Simulation summary

When neutral antisite Cu on the Pt sublattice (CuPt) (next to 8 Cu and 4 Pt) in Pt3Cu5 (Cmmm, orthorhombic) (32-atom cell, Pt-rich) is calculated with PET-OMAD-S (machine-learned potential), the defect formation energy is 0.10 eV. When neutral interstitial N (N_i) in BaGaSbF (P4/nmm, tetragonal) (32-atom cell, from the pure elements) is calculated with DFT (r2SCAN), the defect formation energy is 0.78 eV. We ran hybrid DFT (HSE06) on neutral antisite Cu on the vanadium sublattice (Cu_V) (site 3 of 5) in V12CuGe3 (Pmmm, orthorhombic) (32-atom cell, from the pure elements) (remark: doubtful: it includes the strain energy of another functional's geometry) and found that its defect formation energy is 0.62 eV. We ran vdW-DF2 on a neutral Pd vacancy (site 1 of 3) in La3Pd4 (R-3) (28-atom cell, Pd-rich) (remark: doubtful: it includes the strain energy of another functional's geometry) and found that its defect formation energy is 1.29 eV. We ran hybrid DFT (HSE06) on a neutral Ga vacancy (site 2 of 5) in Ga5Al3P5As3 (P1) (32-atom cell, from the pure elements) (remark: doubtful: it includes the strain energy of another functional's geometry) and found that its defect formation energy is 3.09 eV. We ran hybrid DFT (HSE06) on a neutral Pd vacancy in LaPd2O4 (I41/a) (28-atom cell, from the pure elements) (remark: doubtful: it includes the strain energy of another functional's geometry) and found that its defect formation energy is 5.27 eV. We ran DFT-PBEsol on a neutral Al vacancy in Ni3CuAl2 (Cmmm) (36-atom cell, from the pure elements) and found that its defect formation energy is 2.69 eV. We ran PET-MAD-S 1.6 (machine-learned potential) on a neutral vacancy on the Se sublattice (VSe) (site 2 of 2) in ordered PbS0.4Se0.4Te0.2 (Cm, monoclinic) (30-atom cell, from the pure elements) and found that its defect formation energy is 2.74 eV. We ran mBEEF on a neutral vacancy on the In sublattice (v_In) in V6PtIn (Pm-3, cubic) (32-atom cell, from the pure elements) (remark: doubtful: it includes the strain energy of another functional's geometry) and found that its defect formation energy is 2.92 eV. When a neutral Ag vacancy (4-fold site) in Sr2MgAg3Bi4 (P-4m2) (30-atom cell, from the pure elements) is calculated with DFT-PBEsol, the defect formation energy is -0.08 eV. When neutral antisite Se on the Ag sublattice (SeAg) in YAgSeTe (Cmm2, orthorhombic) (32-atom cell, from the pure elements) is calculated with DFT (r2SCAN), the defect formation energy is 1.09 eV. We ran PET-OMat-S (machine-learned potential) on neutral antisite Al on the P sublattice (AlP) (site 1 of 4) in CdAl4P4Se (R3m, rhombohedral) (40-atom cell, from the pure elements) and found that its defect formation energy is 3.44 eV.